DFT results

* chalcopyrite silver aluminium sulfide (No. 122), shear strain of +3% between the [110] and [001] directions: r2SCAN (remark: doubtful) orientationally averaged effective hole mass (harmonic average) 1.309 m₀
* AlIn$_{5}$P$_{6}$ (No. 6), biaxial ε$_{∥}$ = +1.5%, (010) plane: GLLB-SC orientationally averaged effective hole mass (harmonic average) 0.222 m₀
* Rh$_{4}$Sb$_{4}$SeS$_{3}$ (No. 146): SCAN+rVV10 orientationally averaged effective hole mass (harmonic average) 0.379 m₀
* BiAg$_{2}$LaS$_{4}$ (No. 10): r2SCAN (remark: doubtful) orientationally averaged effective hole mass (harmonic average) 0.303 m₀
* Al2SSe2 (I41md), at 1 GPa: r2SCAN orientationally averaged effective hole mass (harmonic average) 0.526 m₀
* AlGa$_{4}$BP$_{4}$Sb$_{2}$ (No. 8): r2SCAN orientationally averaged effective hole mass (harmonic average) 0.201 m₀
* ordered Sc$_{0.75}$In$_{0.25}$N (No. 15), biaxial ε$_{∥}$ = +3%, (001) plane: PBEsol orientationally averaged effective hole mass (harmonic average) 0.489 m₀, strain energy per atom 27.37 meV atom⁻¹, mean in-plane normal stress in the tension-positive convention 12.29 GPa
* ScRb$_{2}$SbS$_{4}$ (No. 10): r2SCAN (remark: doubtful) orientationally averaged effective hole mass (harmonic average) 0.605 m₀
* NiFr$_{2}$F$_{6}$ (No. 225), biaxially strained by +1.5% in the (001) plane, cell otherwise fixed: HSE06 (remark: doubtful) orientationally averaged effective hole mass (harmonic average) 2.947 m₀
* C$_{5}$N$_{4}$ (No. 161): PBEsol+D3(BJ) (remark: doubtful) orientationally averaged effective hole mass (harmonic average) 2.731 m₀
* Pb$_{2}$SnSTe$_{2}$ (No. 164): mBEEF orientationally averaged effective hole mass (harmonic average) 0.099 m₀
* MgAg2SnS4 (I-42m): PBEsol orientationally averaged effective hole mass (harmonic average) 0.277 m₀
* CdI2-type hafnium diselenide, +4.5% uniaxial deformation along [1$\bar{1}$00]: rev-vdW-DF2 orientationally averaged effective hole mass (harmonic average) 0.310 m₀, axial stress under uniaxial loading (tensile positive) 4.652 GPa
* Mg$_{5}$CaAs$_{4}$ (No. 164), biaxial ε$_{∥}$ = +1%, (0001) plane: LDA orientationally averaged effective hole mass (harmonic average) 0.196 m₀, strain energy per atom 1.740 meV atom⁻¹, mean in-plane normal stress in the tension-positive convention 1.308 GPa
* C$_{4}$H$_{10}$N$_{4}$Se$_{2}$ (No. 14): OFR2 orientationally averaged effective hole mass (harmonic average) 1.755 m₀
* GaAl$_{2}$PAs$_{2}$ (No. 44), shear strain of +6.75% between the [100] and [001] directions: rev-vdW-DF2 orientationally averaged effective hole mass (harmonic average) 0.217 m₀, strain energy per atom 17.58 meV atom⁻¹, tangential stress 3.699 GPa
* ZrTiPd2Si2 (R3m), +2.4% biaxial strain in the (11-20) plane: r2SCAN orientationally averaged effective hole mass (harmonic average) 0.668 m₀, optical transition energy (median) 2.737 eV, strain energy per atom 15.64 meV atom⁻¹, mean in-plane normal stress in the tension-positive convention 5.767 GPa
* SnCdK$_{2}$ (No. 63): MVS (remark: doubtful: the gap is so narrow that the bands may be inverted) orientationally averaged effective hole mass (harmonic average) 0.709 m₀
* alpha′-gallium sesquisulfide (No. 9), biaxially strained by +3.6% in the (001) plane, cell otherwise fixed: r2SCAN orientationally averaged effective hole mass (harmonic average) 1.453 m₀, strain energy per atom 11.67 meV atom⁻¹, mean in-plane normal stress in the tension-positive convention 2.324 GPa
* HfZr3O8 (C2/m), on the lattice of HfTi3O8: AM05 (remark: doubtful: a control may not isolate what it is meant to, or may not be quite as described) orientationally averaged effective hole mass (harmonic average) 1.605 m₀
* C$_{6}$H$_{8}$O$_{4}$ (No. 1), biaxial ε$_{∥}$ = +1.2%, (010) plane: r2SCAN+D3(BJ) (remark: doubtful) orientationally averaged effective hole mass (harmonic average) 4.768 m₀
* In2Al3P5 (R3m), +1.5% biaxial strain in the (10-10) plane, other dimensions held: r2SCAN orientationally averaged effective hole mass (harmonic average) 0.338 m₀, strain energy per atom 5.948 meV atom⁻¹, mean in-plane normal stress in the tension-positive convention 2.759 GPa
* S (Pnnm), at 4.5 GPa: r2SCAN+D3(BJ) orientationally averaged effective hole mass (harmonic average) 0.994 m₀
* K2PdH3Cl (Amm2): r2SCAN (remark: doubtful) orientationally averaged effective hole mass (harmonic average) 1.014 m₀
* indium vanadate (No. 88), shear strain of +4.5% between the [100] and [001] directions: HSE06 (remark: doubtful) orientationally averaged effective hole mass (harmonic average) 1.757 m₀
* scheelite strontium tungstate, +1.5% uniaxial deformation along [110]: r2SCAN (remark: doubtful) orientationally averaged effective hole mass (harmonic average) 2.475 m₀
* CaIn2Te4 (I422), -3% biaxial strain in the (001) plane: revTPSS orientationally averaged effective hole mass (harmonic average) 0.423 m₀
* C$_{10}$H$_{8}$Br$_{2}$F$_{2}$N$_{2}$Pd (No. 2): LDA (remark: doubtful) orientationally averaged effective hole mass (harmonic average) 3.423 m₀
* AlGaCu$_{2}$O$_{4}$ (No. 164), biaxially strained by +1.6% in the (0001) plane, cell otherwise fixed: PBEsol (remark: doubtful: two programs disagree under PBEsol) orientationally averaged effective hole mass (harmonic average) 3.731 m₀
* GaAlN2 (Cm): GLLB-SC orientationally averaged effective hole mass (harmonic average) 0.602 m₀
* WMoTl$_{2}$BaO$_{8}$ (No. 160): r2SCAN orientationally averaged effective hole mass (harmonic average) 1.172 m₀
* K$_{2}$GeI$_{4}$ (No. 139): r2SCAN orientationally averaged effective hole mass (harmonic average) 0.115 m₀, Voigt–Reuss–Hill shear modulus 6.70 GPa, Young's modulus E in the Hill approximation 17.49 GPa, c$_{11}$ 35.80 GPa, c$_{12}$ 3.77 GPa